Q: What does GGA-PBE give for monoclinic potassium hexafluoroyttrate?
A: The E_f is -3.34 eV atom⁻¹.

Q: What does r²SCAN give for SrCa2MoO6 [P21/c, #14]?
A: The E_f is -2.87 eV atom⁻¹.

Task: estimate the GGA-PBE result for Re3S2I2Br3 [I4, #79].
Answer: E_f -0.45 eV atom⁻¹

Q: What does r²SCAN give for NaTl2LuF6 [C2/m, #12]?
A: The E_f is -3.11 eV atom⁻¹.

Q: What does r²SCAN+rVV10 give for Rb2TaAgPo4 [Fddd, #70]?
A: The E_f is -0.51 eV atom⁻¹.

Q: What does r²SCAN give for LaMnC2 [Amm2]?
A: The E_f is -0.29 eV atom⁻¹.

Task: estimate the r²SCAN result for Na2ZrSe3 [C2/m, #12].
Answer: E_f -1.55 eV atom⁻¹

Task: estimate the r²SCAN result for CsMoF4 [P1, #1].
Answer: E_f -2.77 eV atom⁻¹

Task: estimate the r²SCAN+U result for KMn3O6 [P21/c].
Answer: E_f -1.96 eV atom⁻¹

Q: What does r²SCAN give for Na2Ni3(PO4)2(OH)2 [C2/m]?
A: The E_f is -1.85 eV atom⁻¹.

Task: estimate the r²SCAN result for Cu3TaTe4 (copper tantalum telluride) [P-43m, #215].
Answer: E_f -0.33 eV atom⁻¹

Q: What does GGA-PBE give for ZrTa2Si [P4/mmm] (no spin)?
A: The E_f is -0.49 eV atom⁻¹.